First-principles data

MEAM (force field) predicts that the (001) surface of MnFe2Ni3 (P2/m) (6.1 Å film) has a surface energy per unit area of 1.90 J m⁻².

PET-OMat-S (machine-learned potential) predicts that the (11-20) facet of InScSe3 (P63/mmc) (6.5 Å film) has a surface energy per unit area of 0.34 J m⁻².

PET-MAD-S 1.6 (machine-learned potential) gives the (110) facet of CaLiMg2 (P4/mmm) (5.1 Å film) a surface energy per unit area of 0.52 J m⁻².

PET-OMAD-S (machine-learned potential) predicts that the (10-11) surface of Li2SnN2 (P-3m1) (5.1 Å film) has a surface energy per unit area of 0.79 J m⁻².

DFT (PBE) gives the (11-20) surface of hexagonal WSi2 (P6422) (10.0 Å film) a surface energy per unit area of 1.96 J m⁻².

r2SCAN meta-GGA predicts that the (10-11) facet of Cu2HfP2 (P-3m1) (8.6 Å film) (remark: doubtful: it includes the strain energy of another functional's geometry) has a surface energy per unit area of 1.82 J m⁻².

optB86b-vdW gives the (100) surface of Co2HfSi2 (I4/mmm) (5.6 Å film) (remark: doubtful: it includes the strain energy of another functional's geometry) a surface energy per unit area of 2.87 J m⁻².

DFT (PBEsol) predicts that the (100) facet of Cd2Te3Zn (I-4m2) (4.5 Å film) has a surface energy per unit area of 0.25 J m⁻².

revPBE predicts that the (10-11) facet of trigonal Te (P3221) (14.8 Å film) (remark: doubtful: it includes the strain energy of another functional's geometry) has a surface energy per unit area of 0.14 J m⁻².

SevenNet-0 (machine-learned potential) predicts that the (11-20) facet of ordered ZnSe0.2Te0.8 (R3m) (4.2 Å film) has a surface energy per unit area of 0.15 J m⁻².

r2SCAN meta-GGA gives the (11-20) facet of NiPt (P-6m2) (8.0 Å film) (remark: doubtful: it includes the strain energy of another functional's geometry) a surface energy per unit area of 1.98 J m⁻².

revPBE predicts that the (001) facet of rocksalt SbY (12.4 Å film) (remark: doubtful: it includes the strain energy of another functional's geometry) has a surface energy per unit area of 0.46 J m⁻².

r2SCAN meta-GGA gives the (11-20) facet of AgCl2Li (R3m) (6.0 Å film) (remark: doubtful: it includes the strain energy of another functional's geometry) a surface energy per unit area of 0.18 J m⁻².

PET-OMat-S (machine-learned potential) gives the (110) facet of Co2HfSc (Fm-3m) (8.9 Å film) a surface energy per unit area of 1.59 J m⁻².

DFT (PBE) predicts that the (010) facet of GeN4Si2 (P21/m) (5.9 Å film) (remark: doubtful: it includes the strain energy of another functional's geometry) has a surface energy per unit area of 2.31 J m⁻².

DFT (PBE) gives the (100) facet of LiPSiZr (P4/nmm) (5.3 Å film) (remark: doubtful: it includes the strain energy of another functional's geometry) a surface energy per unit area of 1.92 J m⁻².